DFT results

NiPd3 in Cmcm, orthorhombic was studied in r2SCAN meta-GGA, where its nearest neighbours (Ni–Pd) equals 2.62 Å and its nearest neighbours (Pd–Pd) equals 2.67 Å.
Zr2Rh2Al in Immm, orthorhombic was studied in r2SCAN meta-GGA, where its nearest neighbours (Rh–Al) equals 2.54 Å and its nearest neighbours (Zr–Rh) equals 2.72 Å.
Ni3Ir2Pt2 in C2/m, monoclinic was studied in r2SCAN meta-GGA, where its nearest neighbours (Ni–Pt) equals 2.51 Å and its nearest neighbours (Ni–Ir) equals 2.62 Å.
Within r2SCAN meta-GGA, Sr2Ir2Al3 in C2/m, monoclinic is found to have a nearest neighbours (Ir–Al) of 2.54 Å and a nearest neighbours (Sr–Ir) of 3.12 Å.
LaScZn2In2 in P3m1, trigonal was studied in r2SCAN meta-GGA, where its nearest neighbours (Zn–In) equals 2.70 Å, its nearest neighbours (Sc–Zn) equals 2.96 Å and its nearest neighbours (La–Zn) equals 3.19 Å.
ScPd4Au5 in P-1, triclinic was studied in r2SCAN meta-GGA, where its nearest neighbours (Sc–Pd) equals 2.77 Å, its nearest neighbours (Pd–Au) equals 2.80 Å and its nearest neighbours (Au–Au) equals 2.84 Å.
Within r2SCAN meta-GGA, YMgPdAu in F-43m, cubic is found to have a nearest neighbours (Mg–Pd) of 2.95 Å, a nearest neighbours (Y–Au) of 2.95 Å and a nearest neighbours (Y–Pd) of 2.95 Å.
Cr8ZnAl3 in P4/mmm, tetragonal was studied in r2SCAN meta-GGA, where its nearest neighbours (Cr–Cr) equals 2.51 Å, its nearest neighbours (Cr–Al) equals 2.63 Å and its nearest neighbours (Cr–Zn) equals 2.64 Å.
pyrochlore iridate Eu2Ir2O7 was studied in r2SCAN meta-GGA, where its nearest neighbours (Ir–O) equals 2.00 Å and its nearest neighbours (Eu–O) equals 2.23 Å.
ScHfAu in P4mm was studied in r2SCAN meta-GGA, where its nearest neighbours (Sc–Au) equals 2.90 Å, its nearest neighbours (Hf–Au) equals 2.92 Å and its nearest neighbours (Hf–Hf) equals 3.08 Å.
Within r2SCAN meta-GGA, MgZrCu3 in Cmcm, orthorhombic is found to have a nearest neighbours (Cu–Cu) of 2.47 Å, a nearest neighbours (Mg–Cu) of 2.67 Å and a nearest neighbours (Zr–Cu) of 2.85 Å.
Within r2SCAN meta-GGA, Y3Co3Ni in Cmcm, orthorhombic is found to have a nearest neighbours (Co–Co) of 2.30 Å, a nearest neighbours (Co–Ni) of 2.45 Å and a nearest neighbours (Y–Co) of 2.85 Å.
Rb3U2PuO9 in P-3m1, trigonal was studied in r2SCAN meta-GGA, where its nearest neighbours (U–O) equals 2.09 Å, its nearest neighbours (Pu–O) equals 2.24 Å and its nearest neighbours (Rb–O) equals 3.06 Å.
Rb2EuCdBi2 in P-4m2 was studied in r2SCAN+rVV10, where its nearest neighbours (Cd–Bi) equals 3.18 Å, its nearest neighbours (Eu–Bi) equals 3.18 Å and its nearest neighbours (Rb–Bi) equals 3.83 Å.
Within r2SCAN meta-GGA, Ti3AuAl2 in Cmmm is found to have a nearest neighbours (Au–Al) of 2.74 Å and a nearest neighbours (Ti–Ti) of 2.74 Å.
Sr2PtCl8 in C2/m was studied in r2SCAN+rVV10, where its nearest neighbours (Pt–Cl) equals 2.31 Å and its nearest neighbours (Sr–Cl) equals 2.79 Å.
Rb2BaSnTe4 in I-42m, tetragonal was studied in r2SCAN+rVV10, where its nearest neighbours (Sn–Te) equals 2.80 Å, its nearest neighbours (Ba–Te) equals 3.41 Å and its nearest neighbours (Rb–Te) equals 3.55 Å.
BaCa3Se4 in P4/mmm, tetragonal was studied in r2SCAN+rVV10, where its nearest neighbours (Ca–Se) equals 2.89 Å and its nearest neighbours (Ba–Se) equals 3.08 Å.
Er6Cu16Al7 in Fm-3m was studied in r2SCAN meta-GGA, where its nearest neighbours (Cu–Al) equals 2.49 Å and its nearest neighbours (Er–Cu) equals 2.91 Å.
Within r2SCAN meta-GGA, BaAsTeO6 in P312, trigonal is found to have a nearest neighbours (As–O) of 1.86 Å, a nearest neighbours (Te–O) of 2.06 Å and a nearest neighbours (Ba–O) of 2.71 Å.
Within r2SCAN+rVV10, Ba2YbInSe5 in Cmc21, orthorhombic is found to have a nearest neighbours (In–Se) of 2.52 Å, a nearest neighbours (Yb–Se) of 2.76 Å and a nearest neighbours (Ba–Se) of 3.25 Å.
Within r2SCAN meta-GGA, Zr3Ru2Au in P4/mmm, tetragonal is found to have a nearest neighbours (Zr–Ru) of 2.82 Å and a nearest neighbours (Zr–Au) of 2.98 Å.
Within r2SCAN meta-GGA, MgRu2Sn in P4/mmm is found to have a nearest neighbours (Mg–Ru) of 2.73 Å and a nearest neighbours (Ru–Sn) of 2.73 Å.
CaPtGa2 in Cmcm was studied in r2SCAN meta-GGA, where its nearest neighbours (Pt–Ga) equals 2.60 Å and its nearest neighbours (Ca–Pt) equals 2.90 Å.
LaCu2Ge3 in I4/mmm, tetragonal was studied in r2SCAN meta-GGA, where its nearest neighbours (Cu–Ge) equals 2.44 Å and its nearest neighbours (La–Ge) equals 3.19 Å.
SrSnAs in P4/nmm, tetragonal was studied in r2SCAN+rVV10, where its nearest neighbours (Sn–As) equals 2.55 Å and its nearest neighbours (Sr–As) equals 3.12 Å.
LuRh4B4 in I41/acd, tetragonal was studied in r2SCAN meta-GGA, where its nearest neighbours (B–B) equals 1.75 Å, its nearest neighbours (Rh–B) equals 2.16 Å and its nearest neighbours (Lu–Rh) equals 2.88 Å.
Within r2SCAN+rVV10, C20H26N4O6S2 in P-1, triclinic is found to have a nearest neighbours (H–O) of 1.00 Å, a nearest neighbours (H–N) of 1.03 Å, a nearest neighbours (C–H) of 1.08 Å, a nearest neighbours (C–O) of 1.25 Å, a nearest neighbours (C–N) of 1.29 Å and a nearest neighbours (C–C) of 1.38 Å.
Within r2SCAN meta-GGA, Mo2Ru5AlB2 in P4/mbm, tetragonal is found to have a nearest neighbours (Ru–B) of 2.13 Å, a nearest neighbours (Ru–Al) of 2.54 Å and a nearest neighbours (Mo–B) of 2.57 Å.
MnFe3P2 in Pm, monoclinic was studied in r2SCAN meta-GGA, where its nearest neighbours (Fe–P) equals 2.18 Å and its nearest neighbours (Mn–P) equals 2.42 Å.
Within r2SCAN+rVV10, AsPS3 in Ima2, orthorhombic is found to have a nearest neighbours (P–S) of 1.93 Å and a nearest neighbours (As–S) of 2.30 Å.
Within r2SCAN meta-GGA, CmZnPO in R-3m, rhombohedral is found to have a nearest neighbours (Cm–O) of 2.34 Å and a nearest neighbours (Zn–P) of 2.39 Å.